| crystal | system | functional | remark | binding energy of 3 H relative to free atoms (positive = bound), in charge state 0 before and after [eV] | energy to remove 3 H atoms to the free-atom limit, Fermi level at the Si midgap [eV] |
|---|---|---|---|---|---|
| V_Si with 3 H atoms added, near the interface of Si4O5N2 on Si(001) | 3.4 Å into the Si from interface 1 | HISS | one site in one model; a nearby site is lower; a lower state of another sort isn't counted; a broken-symmetry spin state; not checked against measurements | 9.92 | 9.92 |